DFT results

According to PBEsol, an O interstitial defect next to an Al vacancy (O$_\text{i}$–V$_\text{Al}$) in Al$_2$Ca [Fd$\bar{3}$m] (remark: not checked against measurements) has a defect formation energy relative to the lowest-energy O site at the Al-rich limit where a native defect becomes spontaneous of 1.50 eV, a defect formation energy relative to the lowest-energy O site at the Ca-rich limit where a native defect becomes spontaneous of 0.50 eV and a ΔE$_f$ relative to the most stable O site (midpoint chemical potentials) of 1.00 eV.

At the PBEsol level, interstitial O next to a vacancy of Y in Al2Y [Fd-3m] (remark: not checked against measurements) shows a defect formation energy relative to the lowest-energy O site at the Al-rich limit where a native defect becomes spontaneous of 0.49 eV, a defect formation energy relative to the lowest-energy O site at the Y-rich limit where a native defect becomes spontaneous of 2.88 eV and a ΔE$_f$ relative to the most stable O site (midpoint chemical potentials) of 1.68 eV.

According to r2SCAN, interstitial O next to a vacancy of Al in Al3Ni [Pnma] (vacancy on the 4c Al site) (remark: not checked against measurements; a lower pair with a displaced host atom isn't counted) has a defect formation energy relative to the lowest-energy O site at the Al-rich limit where a native defect becomes spontaneous of 2.53 eV, a defect formation energy relative to the lowest-energy O site at the Ni-rich limit where a native defect becomes spontaneous of 0.95 eV and a ΔE$_f$ relative to the most stable O site (midpoint chemical potentials) of 1.28 eV.

At the PBEsol level, an O interstitial defect next to an Al vacancy (O$_\text{i}$–V$_\text{Al}$) in Al$_6$Re [Cmcm] (vacant Al 8e position) (remark: not checked against measurements; probably only metastable against splitting into two defects) shows a defect formation energy relative to the lowest-energy O site at the Al-rich limit where a native defect becomes spontaneous of 2.51 eV, a defect formation energy relative to the lowest-energy O site at the Re-rich limit where a native defect becomes spontaneous of 2.07 eV and a ΔE$_f$ relative to the most stable O site (midpoint chemical potentials) of 2.29 eV.